DFT results

LiTaO₂ (lithium tantalum oxide) (P6₃/mmc, hexagonal) was studied in GGA-PBEsol, where its static k value equals 14.
Li₂CuTaTe₄ (lithium copper tantalum telluride) (P-42m, tetragonal) was studied in GGA-PBEsol, where its static k value equals 7.
NaAlSe₂ (sodium aluminum selenide) (I-42d, tetragonal) was studied in GGA-PBEsol, where its static k value equals 9.
AgB₂CuSe₄ (I-4, tetragonal) was studied in GGA-PBEsol, where its static k value equals 11.
Within GGA-PBEsol, AsBa₃Be₃H₃P₂ (R3, rhombohedral) is found to have a static k value of 15.
Within GGA-PBEsol, strontium zinc oxide (R-3m, rhombohedral) is found to have a static k value of 7.
Cs₃FH₂ (I4/mmm, tetragonal) was studied in GGA-PBEsol, where its static k value equals 10.
Within GGA-PBEsol, Rb5CuBiSb (R3m) (remark: doubtful) is found to have a static k value of 16.
Within r²SCAN, Y4Al2O9 (P21/c) is found to have a static k value of 14.
Ca₄PdN₂ (calcium palladium nitride) (Cmcm, orthorhombic) was studied in r²SCAN+D3(BJ)-ATM (remark: doubtful), where its static k value equals 24.
KRb₅Au₂Br₄ (potassium rubidium gold bromide) (C2/m, monoclinic) was studied in GGA-PBEsol, where its static k value equals 6.
Within GGA-PBEsol, SrPb₂Se₃ (strontium lead selenide) (Immm, orthorhombic) is found to have a static k value of 53.
Within GGA-PBEsol, AgSnCl₃ (silver tin chloride) (R-3, rhombohedral) (remark: doubtful) is found to have a static k value of 17.
Within GGA-PBEsol, La₂YLuO₆ (lanthanum yttrium lutetium oxide) (P2₁/c, monoclinic) is found to have a static k value of 38.
InGaAl₃Sb₅ (indium gallium aluminum antimonide) (Cm, monoclinic) was studied in GGA-PBEsol (remark: doubtful), where its static k value equals 16.
Within GGA-PBEsol, ZnGaAlO₄ (zinc gallium aluminum oxide) (Imma, orthorhombic) is found to have a static k value of 10.